Computed values

[DFT (r2SCAN)] Zr₅CN₄ (C2/m, monoclinic): shortest distance from C to its first shell of neighbours = 2.271 Å, longest distance from C to its first shell of neighbours = 2.294 Å